LaAgAl₆ (P4/mmm) by DFT-r2SCAN -> unscreened Drude plasma frequency ħω_p 3.87 eV, minimum unscreened plasma energy over polarizations 3.05 eV, ħω of the lowest plasmon 13.10 eV, α_s (opaque sample) 38 %, visible light transmission (VLT) through a 10 nm film 16 %, width of the photon-energy range with hyperbolic dispersion 0.00 eV
Ti₂WAu (P4/mmm) by DFT-r2SCAN -> unscreened Drude plasma frequency ħω_p 4.54 eV, minimum unscreened plasma energy over polarizations 4.03 eV, ħω of the lowest plasmon 13.20 eV, α_s (opaque sample) 41 %, visible light transmission (VLT) through a 10 nm film 16 %, width of the photon-energy range with hyperbolic dispersion 0.00 eV